{"formula": "NiSi(010) (clean surface, Pnma indexing, b = shortest axis)", "case": "surface Si atom (bonded to 4 Ni and Si, and to O of the adsorbate; 0.2 Å above the adsorbate-free surface's top heavy atom) beside intact adsorbed N2O, coverage 0.89 × 10¹⁴ cm⁻²", "xc": "r²SCAN+rVV10", "remark": "the thin slab distorts; the surface is metastable, as it has a lower form; at best metastable, as a reacted form is lower; a bond of the surface opens", "shortest bond length Si-Ni [Å]": 2.31, "longest bond length Si-Ni [Å]": 2.55, "bond length Si-Si [Å]": 2.47, "bond length Si-O (to the adsorbate) [Å]": 1.73}